RPBE ΔSCF on r2SCAN+rVV10 geometries run on bare W(110) surface, Cl atom (bonded to Ta, and to W of the surface; one of 2 alike) of intact adsorbed TaCl5, adsorption density 0.88 nm⁻² (remark: its lab check passed, but had no case like this; partly dissociated, with a bond stretched by over 18%; at best metastable, as a reacted form is lower) finished: E_B(Cl 2p3/2) (E_F = 0, calibrated to one experimental line) = 199.26 eV
HSE06 ΔSCF on r2SCAN+rVV10 geometries run on clean (0001)-oriented α-Al2O3 surface, Cl atom (bonded to W, and to Al of the surface; one of 2 alike) of intact adsorbed WOCl4, adsorption density 0.73 nm⁻² (remark: its lab check passed, but had no case like this; partly dissociated, with a bond stretched by over 18%; at best metastable, as a reacted form is lower; a bond of the surface opens) finished: E_B(Cl 2p3/2) (adsorbate-free surface E_vac = 0, calibrated to one experimental line) = 204.75 eV
r2SCAN ΔSCF on r2SCAN+rVV10 geometries run on bare monoclinic ZrO2(-111), Cl atom (bonded to Mo; Cl-Mo 2.29 Å) of intact adsorbed MoOCl4, coverage 0.75 per nm² (remark: its lab check passed, but had no case like this; partly dissociated, with a bond stretched by over 18%; less sure, as electrons probably drifted into a level that the hole pulls down) finished: E_B(Cl 2p3/2) (adsorbate-free surface E_vac = 0, calibrated to one experimental line) = 203.58 eV
r2SCAN ΔSCF on r2SCAN+rVV10 geometries run on aminated m-HfO2(001) (3.8 μ-NH2 nm⁻², 3.8 μ-OH nm⁻²), Cl atom (in ClMoO2; bonded to Mo) of the adsorbed product of the step N-H* + MoO2Cl2 → N-MoO2Cl* + HCl, adsorption density 0.95 nm⁻² (remark: its lab check passed, but had no case like this; the surface is metastable, as it has a lower form; the product may have lower forms) finished: E_B(Cl 2p3/2) (adsorbate-free surface E_vac = 0, calibrated to one experimental line) = 203.18 eV